Computed values

transition-state theory on r2SCAN+rVV10 gives the reaction O-H* + InMe3 → O-InMe2* + CH4 (first ligand exchange) on Si(100)-(2×1) fully terminated by H–Si–Si–OH dimers, all oriented the same way along the row (1.18 nm² supercell) (remark: this method missed its lab check on barriers) a log10 of the barrier-crossing rate in s⁻¹ per vacant site from the gas phase at 200 °C and 1 Torr of 4.1, a log10 of the barrier-crossing rate in s⁻¹ per vacant site from the gas phase at 300 °C and 1 Torr of 3.5, a log10 of the barrier-crossing rate in s⁻¹ per vacant site from the gas phase at 400 °C and 1 Torr of 3.1, a log10 of the rate constant (s⁻¹) for reaction from the adsorbed state at 100 °C of 6.8, a log10 of the rate constant (s⁻¹) for reaction from the adsorbed state at 200 °C of 8.3 and a log10 of the rate constant (s⁻¹) for reaction from the adsorbed state at 300 °C of 9.3.